First-principles data

[PBEsol on HSE06 geometries] beta-Ga2O3 (C2/m), nearest-neighbor F_O–Zn_Ga pair, charge +1, spin 1/2, on the Ga site with 4 O at a mean 1.84 Å and the O site with 3 Ga at a mean 1.91 Å, about C1 symmetry, nucleus: Ga with 6 O at 1.92 to 2.07 Å, 2.03 Å from the atom with the most spin: site spin magnetisation (Voronoi-cell integration) = -0.004 electrons
[hybrid DFT (HSE06)] c-Si, nearest-neighbor Au_Si–Li_i pair, charge -1, spin 1/2, about C1 symmetry, nucleus: Si with 4 Si at 2.33 to 2.36 Å, 5.92 Å from the atom with the most spin: site spin magnetisation (Voronoi-cell integration) = 0.027 electrons, l = 0 projected spin population in the atom's PAW sphere = 0.002 electrons, p-projected spin magnetization within the atom's PAW sphere = 0.010 electrons, integrated d spin density inside the atomic PAW sphere = 0.001 electrons
[hybrid DFT (HSE06)] zinc-blende InP (F-43m), P on In's site next to a vacancy of In, charge 0, spin 1/2, about Cs symmetry, nucleus: P with 3 In at 2.55 to 2.56 Å, with the most spin (remark: a lower, rearranged state exists): site spin magnetisation (Voronoi-cell integration) = 0.757 electrons, l = 0 projected spin population in the atom's PAW sphere = 0.021 electrons, p-projected spin magnetization within the atom's PAW sphere = 0.374 electrons, integrated d spin density inside the atomic PAW sphere = -0.001 electrons
[DD-PBE0 on HSE06 geometries] rutile TiO2 (P42/mnm), Ru_Ti, charge +1, spin 3/2, about D2h symmetry, nucleus: Ru with 6 O at 1.92 to 1.96 Å, part of the defect and with the most spin: site spin magnetisation (Voronoi-cell integration) = 1.980 electrons
[hybrid DFT (HSE06)] baddeleyite (ZrO2), nearest-neighbor La_Zr–N_O pair, charge +1, spin 1/2, on the O site with 3 Zr at a mean 2.09 Å, about C1 symmetry, nucleus: La with 6 O at 2.24 to 2.44 Å and 1 N at 2.94 Å, part of the defect, 2.94 Å from the atom with the most spin: site spin magnetisation (Voronoi-cell integration) = 0.001 electrons
[r2SCAN on HSE06 geometries] zinc-blende GaP (F-43m), Ti on Ga's site, charge 0, spin 1/2, about D2 symmetry, nucleus: P with 4 Ga at 2.36 Å, 5.96 Å from the atom with the most spin, mean of 4 alike: site spin magnetisation (Voronoi-cell integration) = -0.002 electrons
[hybrid DFT (HSE06)] 4H-SiC (P63mc), Be on the Si site adjacent to vanadium on the Si site, 4H polytype, charge -2, spin 1/2, on the hexagonal site of Si and the quasi-cubic site of Si, about Cs symmetry, nucleus: Si with 4 C at 1.85 to 1.89 Å, 2.96 Å from the atom with the most spin, mean of 2 alike: site spin magnetisation (Voronoi-cell integration) = 0.007 electrons, l = 0 projected spin population in the atom's PAW sphere = 0.003 electrons, p-projected spin magnetization within the atom's PAW sphere = 0.004 electrons
[hybrid DFT (HSE06)] monoclinic HfO2 (P21/c), nearest-neighbor Nb_Hf–O_i pair, charge 0, spin 1/2, about C1 symmetry, nucleus: Nb with 7 O at 1.93 to 2.33 Å, part of the defect, 3.66 Å from the atom with the most spin (remark: this charge is never the stable one): site spin magnetisation (Voronoi-cell integration) = -0.001 electrons, integrated d spin density inside the atomic PAW sphere = -0.001 electrons
[PBEsol on HSE06 geometries] HfSiO4 (I41/amd), nearest-neighbor Si_Hf–H_i pair, charge +2, spin 1/2, about C1 symmetry, nucleus: Si with 5 O at 1.68 to 1.92 Å and 1 Si at 2.51 Å, part of the defect, 3.18 Å from the atom with the most spin: site spin magnetisation (Voronoi-cell integration) = -0.001 electrons
[hybrid DFT (HSE06)] alpha-quartz SiO2 (P3221), B on Si's site next to Hf on Si's site, charge 0, spin 1/2, about C1 symmetry, nucleus: Si with 4 O at 1.60 to 1.65 Å, 3.02 Å from the atom with the most spin: site spin magnetisation (Voronoi-cell integration) = -0.001 electrons, l = 0 projected spin population in the atom's PAW sphere = -0.002 electrons, p-projected spin magnetization within the atom's PAW sphere = -0.003 electrons, integrated d spin density inside the atomic PAW sphere = 0.002 electrons
[r2SCAN on HSE06 geometries] wurtzite AlN (P63mc), Cr on Al's site, charge 0, spin 3/2, about Cs symmetry, nucleus: Cr with 4 N at 1.95 to 1.98 Å, part of the defect and with the most spin: site spin magnetisation (Voronoi-cell integration) = 2.733 electrons
[PBEsol on HSE06 geometries] hexagonal La2O3 (P-3m1), nearest-neighbor Al_La–Vac_O pair, charge -1, spin 1/2, on the O site with 4 La at a mean 2.39 Å, about Cs symmetry, nucleus: La with 7 O at 2.33 to 2.73 Å, 3.85 Å from the atom with the most spin, mean of 2 alike: site spin magnetisation (Voronoi-cell integration) = 0.008 electrons
[hybrid DFT (HSE06)] bixbyite Y2O3, nearest-neighbor Ca_Y–Hf_Y pair, charge -1, spin 1/2, on the Y site with 6 O at a mean 2.28 Å and the Y site with 6 O at a mean 2.28 Å, about C1 symmetry, nucleus: Hf with 6 O at 2.06 to 2.20 Å, part of the defect, 3.53 Å from the atom with the most spin: site spin magnetisation (Voronoi-cell integration) = 0.004 electrons, integrated d spin density inside the atomic PAW sphere = 0.003 electrons
[hybrid DFT (HSE06)] zinc-blende SiGe, Ni_Si, an ordered alloy, charge -2, spin 1, about C3v symmetry, nucleus: Ge with 4 Si at 2.40 to 2.41 Å, 6.05 Å from the atom with the most spin, mean of 6 alike: site spin magnetisation (Voronoi-cell integration) = 0.017 electrons, l = 0 projected spin population in the atom's PAW sphere = 0.003 electrons, p-projected spin magnetization within the atom's PAW sphere = 0.008 electrons, integrated d spin density inside the atomic PAW sphere = 0.001 electrons
[DD-PBE0 on HSE06 geometries] cubic diamond (C), nearest-neighbor Be_C–Si_C pair, charge -1, spin 1/2, about C3v symmetry, nucleus: Si with 3 C at 1.75 Å and 1 Be at 1.86 Å, part of the defect and with the most spin: site spin magnetisation (Voronoi-cell integration) = 0.285 electrons
[DD-PBE0 on HSE06 geometries] zinc-blende GaAs, Zr_Ga, charge 0, spin 1/2, about D2 symmetry, nucleus: Zr with 4 As at 2.61 Å, part of the defect and with the most spin: site spin magnetisation (Voronoi-cell integration) = 0.681 electrons
[r2SCAN on HSE06 geometries] HfZrO4 (Pc), nearest-neighbor C_O–C_O pair, polar orthorhombic phase, Hf and Zr in alternate (001) planes, charge +1, spin 1/2, on the O site with 2 Hf and 2 Zr at a mean 2.19 Å and the O site with 2 Hf and 2 Zr at a mean 2.19 Å, about C1 symmetry, nucleus: Zr with 6 O at 1.97 to 2.43 Å and 2 C at 2.28 to 2.32 Å, 2.28 Å from the atom with the most spin (remark: this charge is never the stable one): site spin magnetisation (Voronoi-cell integration) = 0.122 electrons
[r2SCAN on HSE06 geometries] alpha-Al2O3, nearest-neighbor Si_Al–Y_Al pair, charge 0, spin 1/2, about C3 symmetry, nucleus: Y with 6 O at 2.14 to 2.17 Å, part of the defect, 2.78 Å from the atom with the most spin (remark: this charge is never the stable one): site spin magnetisation (Voronoi-cell integration) = 0.060 electrons
[PBEsol on HSE06 geometries] rutile SnO2 (P42/mnm), Cr on Sn's site, charge +1, spin 1/2, about D2h symmetry, nucleus: Sn with 6 O at 2.06 to 2.09 Å, 5.87 Å from the atom with the most spin, mean of 4 alike (remark: the ground state is unsure): site spin magnetisation (Voronoi-cell integration) = 0.001 electrons
[hybrid DFT (HSE06)] hexagonal GaN, nearest-neighbor Li_Ga–Si_Ga pair, charge +1, spin 1, about C1 symmetry, nucleus: Si with 4 N at 1.73 to 1.80 Å, part of the defect, 3.87 Å from the atom with the most spin: site spin magnetisation (Voronoi-cell integration) = -0.001 electrons
[DD-PBE0 on HSE06 geometries] periclase (MgO), Hg_Mg, charge +2, spin 1, about Oh symmetry, nucleus: Hg with 6 O at 2.15 to 2.16 Å, part of the defect and with the most spin: site spin magnetisation (Voronoi-cell integration) = 0.392 electrons
[PBEsol on HSE06 geometries] ZrSiO4 (I41/amd), nearest-neighbor La_Zr–La_Zr pair, charge -1, spin 1/2, about Cs symmetry, nucleus: La with 8 O at 2.27 to 2.49 Å, part of the defect, 2.39 Å from the atom with the most spin: site spin magnetisation (Voronoi-cell integration) = 0.012 electrons